DFT results

Crystal & Method & Remark & Step-down rate per path via exchange with a step-edge atom at 25 °C [s⁻¹] & Step-down rate per path via exchange with a step-edge atom at 100 °C [s⁻¹] \\
\hline
Cu/Cu(111), single adatom at a B-type step with alternating Cu and Mg edge atoms & transition-state theory on RPBE with r2SCAN+rVV10's prefactor & the same calculation in r2SCAN+rVV10 missed its lab check on barriers; the adatom is metastable, as it's lower once it enters or rearranges the surface; the added element's arrangement is assumed; the prefactor is assumed, and may be tenfold off & 1.9e+10 & 4.8e+10 \\